Formula	Space group	Case	Method	Remark	Result
Cl₂F₄Rb₂W	C2/m, No. 12	-	GGA-PBEsol	-	min. optical phonon freq. at Γ (imag. as negative) 31.28 cm^-1
AgInSrZn₂	Imm2, No. 44	(100) surface, 8.6 Å film	HSE	-	WF 3.33 eV
Ti2IrGe2	P4/mnc	-	SCAN+rVV10	-	DOS within ~0.4 eV of EF 0.623 states/eV per atom
Y4HfRh5	P4/mmm	-	r2SCAN+D3(BJ)	-	V/N 19.1 Å³/atom
ordered Zn₁.₅Cd₀.₅GePbAs₄	C2, No. 5	-	r²SCAN	-	formation enthalpy -0.15 eV/atom
AlNiPdTi	F4̄3m, No. 216	(110) surface, 8.5 Å film	EAM (force field)	-	specific surface energy 1.29 J m-2
Co₂Ge₂Lu	I4/mmm, No. 139	(100) surface, 5.8 Å film	DFT-LDA	doubtful: it includes the strain energy of another functional's geometry	specific surface energy 2.20 J m-2
AuH₂Li	R3̄m, No. 166	(112̄0) surface, 11.0 Å film	GGA-PBEsol	-	electron affinity (EA) 3.97 eV